Computed values

N12-SX predicts that MgAlB₄ (P6/mmm, no. 191) (1 + 1 superlattice) has an electronic density of states near the Fermi level (within about 0.4 eV) of 0.084 states/eV per atom.